Computed values

| Compound | Symmetry | Case | Method | Remark | Change in the relaxed work of separation per Sc atom (its segregation energy from the crystal to the new surface, negative if it embrittles) [eV] | Relative change in the relaxed work of separation (from the pure crystal's) [%] | Relaxed work of separation (both faces together) [J/m²] |
|---|---|---|---|---|---|---|---|
| Ga1 N1 | P63mc | cleavage along a (10-10) plane doped with Sc at Ga sites, wurtzite-type, 1 Sc per 4 planar primitive cells (1.51 at./nm²), electrically neutral cell, fracture through the 1.84 Å gap between atomic planes, Ga and N in the outermost layer of each face | HSE06 on r²SCAN geometries | not checked against measurements | -0.43 | -2.9 | 3.48 |